Simulation summary

Task: estimate the r2SCAN with HSE06 band edges result for a substitutional N impurity at the S site in RhSnS in P2₁/c, no. 14.
Answer: number of unpaired electrons in the +1 charge state 0.00, number of unpaired electrons in the 0 charge state 1 and number of unpaired electrons in the -1 charge state 0.00

Task: estimate the HSE06 hybrid DFT result for a H interstitial paired with a substitutional N impurity at the O site in wurtzite ZnO in P6₃mc, no. 186 (remark: shallow levels aren't counted).
Answer: lowest stable charge state 0 e

Q: What does r2SCAN+rVV10 give for C₈H₁₀BaN₂O₇(110) surface in C2/c, no. 15 (outermost layer H, subsurface BaHO, from the bulk band edges)?
A: The IP is 5.64 eV.

Task: estimate the r2SCAN+U result for Ca₄NiO₆(10-11) surface in R-3c, no. 167 (outermost layer half a plane of Ni, subsurface O).
Answer: perpendicular relaxation of the outermost nickel atoms away from the slab's central plane -0.12 Å

Task: estimate the r2SCAN with HSE06 band edges result for Cs vacancy in NH4CsF2 in Pnma (in equilibrium with the phases into which the crystal would decompose) (remark: further charges may be stable).
Answer: defect formation energy at mid-gap 1.75 eV

Q: What does r2SCAN+rVV10 give for the neutral Sn vacancy in Sn₃O₄ in P2₁/c, no. 14 (Wyckoff 4e, x = 0.33, y = 0.0, z = 0.71, tin-rich growth conditions)?
A: The formation enthalpy is 5.11 eV.

Q: What does r2SCAN meta-GGA give for AuRhS₂(11-20) surface in R-3m, no. 166 (outermost layer AuRhS₂, subsurface AuRhS₂)?
A: The perpendicular relaxation of the outermost gold atoms away from the slab's central plane is -0.46 Å, the perpendicular relaxation of the outermost rhodium atoms away from the slab's central plane is -0.19 Å and the perpendicular relaxation of the outermost sulfur atoms away from the slab's central plane is -0.03 Å.

Q: What does HSE06 hybrid DFT give for ordered CdSnSb₀.₅P₁.₅(001) surface in C2, no. 5 (outermost layer half a plane of Sb, subsurface Cd, from the bulk band edges)?
A: The IP is 4.76 eV.